Computed values

Formula & System & Method & Remark & Intensity-weighted harmonic frequency ΣI_iω_i/ΣI_i [cm⁻¹] \\
\hline
low-cristobalite SiO2(101) (single-silanol coverage: 4.9 nm⁻²) & band of the bend of OH bonded to Si (mixed with the Si-O stretch of OH bonded to Si; motion of the slab's own bonds; the higher in wavenumber of 2 such; 4 modes per cell) at the reacting site before the step O-SiMe3* + WF6 → O-WF5* + SiMe3F (earlier: SiMe3(NMe2) binds at O-H and loses NMe2 as HNMe2), 1.6 nm² surface cell & rev-vdW-DF2 & such values missed their lab check in r2SCAN+rVV10 & 974 \\